Calculated properties

| Formula | Space group | Functional | Result |
|---|---|---|---|
| calcium palladium silicide CaPd2Si2 | I4/mmm | r2SCAN meta-GGA | density 5.91 g/cm³; cohesive energy 4.74 eV/atom; states at Fermi level 0.51 per eV per atom |
| molybdenum iridium silicide Mo6IrSi | Pm-3 | r2SCAN meta-GGA | density 11.03 g/cm³; energy above competing phases 29 meV/atom; cohesive energy 5.92 eV/atom; states at Fermi level 0.47 per eV per atom |